## HfO8SiZn4 (No. 82)
DFT-PBE results
volume per atom: 13 Å³ per atom

## Cu2LaO4Y (No. 12)
DFT-PBE results
average electron effective mass: 0.76 m0